Calculated properties

With r²SCAN, we obtain for the Rb$_3$AuPb$_4$(0 1 0) surface (Pmmn) (terminated by half a layer of Rb over Pb, from the bulk band edges) (remark: The ionisation energy lies outside the usual range, so it may be wrong) an electron affinity of 0.93 eV.
With HSE06, we obtain for a (0 0 1)-oriented surface of Li$_2$AlO(BO$_3$) (P2$_1$/c) (terminated by O over B, from the bulk band edges) an electron affinity of 0.72 eV.
With r²SCAN, we obtain for the AgSbAsO$_6$(1 1 $\bar{3}$) surface (C2/c) (terminated by O over half a layer of Ag, AsO$_2$ and O, from the bulk band edges) an electron affinity of 6.82 eV.
With HSE06, we obtain for the Cs$_3$MgH$_5$(1 1 0) surface (I4/mcm) (terminated by Cs$_2$H$_2$ over Cs, from the bulk band edges) an electron affinity of 0.51 eV.
With r²SCAN, we obtain for the (101) surface of MgNi2O4 (I41/a) (ending in half a plane of Ni over Mg, from the bulk band edges) an electron affinity of 3.52 eV.
Calculations on the LuMoO$_4$Br(0 1 $\bar{1}$) surface (P$\bar{1}$) (terminated by O over Br and Lu, from the bulk band edges) with r²SCAN yield an electron affinity of 5.52 eV.
Calculations on the CaBiS$_2$F(1 0 0) surface (P4/nmm) (terminated by CaBiS$_2$F over CaBiS$_2$F, from the bulk band edges) with HSE06 yield an electron affinity of 3.88 eV.
With r²SCAN+rVV10, we obtain for the luzonite-type InGa$_3$As$_4$(1 0 0) surface (terminated by half a layer of Ga over 2 As, from the bulk band edges) an electron affinity of 4.26 eV.
Calculations on the (0001) surface of InIrSe3 (R-3) (ending in In over 3 Se, from the bulk band edges) with HSE06 yield an electron affinity of 4.06 eV.
Calculations on a (1 1 1)-oriented surface of laurite (RuS$_2$) (terminated by 3 S over S, from the bulk band edges) with HSE06 yield an electron affinity of 5.44 eV.
Calculations on the (100) surface of BaTi2O5 (Pnma) (ending in Ba over O and O, from the bulk band edges) with r²SCAN yield an electron affinity of 1.65 eV.
Calculations on the (10-10) surface of Ba6PtRu2O12Cl2 (P-3m1) (ending in Ba3OCl over O, from the bulk band edges) with HSE06 yield an electron affinity of 1.82 eV.
Calculations on the α-ZnP$_2$(1 0 1) surface (P4$_3$2$_1$2) (terminated by ZnP over P, from the bulk band edges) with HSE06 yield an electron affinity of 3.60 eV.
Calculations on the Ca$_3$Ga$_2$As$_4$(1 0 0) surface (Pnnm) (terminated by half a layer of Ca over Ga, from the bulk band edges) with HSE06 yield an electron affinity of 2.85 eV.
With r²SCAN, we obtain for the ScNbCo$_2$Bi$_2$(1 0 0) surface (Pmn2$_1$) (terminated by ScNbCo$_2$Bi$_2$ over ScNbCo$_2$Bi$_2$, from the bulk band edges) an electron affinity of 3.25 eV.
With r²SCAN+rVV10, we obtain for the BaB$_2$S$_4$(0001) surface (R$\bar{3}$c) (terminated by Ba over 3 S, from the bulk band edges) an electron affinity of 3.96 eV.